Computed values

PBEsol run on ScGa2AlN4 (Amm2) finished: static permittivity = 11
r²SCAN run on Cs3F2Cl (P-3m1) finished: static permittivity = 7
PBEsol run on CdIn2Se4 (P-42m) (remark: doubtful) finished: static permittivity = 12
PBEsol run on AlGaN2 (No. 160), +0.8% (0001) biaxial strain finished: static permittivity = 10